{"compound": "NH4NaS", "space_group": "R-3m", "method": "r2SCAN+rVV10", "ab-plane hole mass [m_0]": 4.6, "effective hole mass along the crystallographic c axis [m_0]": 3.9}
{"compound": "Cd(NH3)2I2", "space_group": "C2/m", "method": "r2SCAN+rVV10", "calculated energy band gap [eV]": 3.3}
{"compound": "Mo2Ru3Ga", "space_group": "P4/mmm", "method": "DFT (r2SCAN)", "electron occupation of the 4p subshell per gallium atom": 2.1, "DOS-weighted average of E − EF over occupied Ga 4p states [eV]": -4.17}
{"compound": "Sn3TaTi12", "space_group": "Pmmm", "method": "DFT (r2SCAN)", "saturation magnetization [T]": 0.22, "spin polarisation at the Fermi level [%]": 24}